Calculated properties

compound	symmetry	system	theory	remark	log10 of the vacancies per host atom needed to trap half of the B (100 °C)	log10 of the vacancies per host atom needed to trap half of the B (400 °C)	log10 of the vacancies per host atom needed to trap half of the B (800 °C)
cubic copper	Fm-3m	B–vacancy complex	PBEsol on rescaled r²SCAN geometries	not checked against measurements	-18.7	-11.3	-7.9
NiSi	Pnma	B trapped at a vacancy of Si	r²SCAN	not checked against measurements	-33.9	-19.1	-12.3
orthorhombic titanium disilicide	Fddd	B at a vacancy trap on the Si sublattice	RPBE on rescaled r²SCAN geometries	not checked against measurements	-17.0	-9.8	-6.4
Al3Sc	Pm-3m	B trapped at a vacancy of Sc	r²SCAN	not checked against measurements; a site further from the vacancy may bind it more	-1.5	-1.4	-1.3
tetragonal titanium aluminide	P4/mmm	B at a vacancy trap on the Ti sublattice	PBEsol on rescaled r²SCAN geometries	not checked against measurements; run without spin, though r2SCAN would give the crystal moments; it has a very soft mode at the vacancy, so its vibrations are rough	-7.0	-4.7	-3.6
hexagonal tantalum nitride	P-6m2	B at a vacancy trap on the N sublattice	r²SCAN+rVV10 on rescaled r²SCAN geometries	not checked against measurements	-104.6	-57.7	-36.0
cubic molybdenum	Im-3m	B–vacancy complex	r²SCAN	not checked against measurements	-38.2	-21.9	-14.4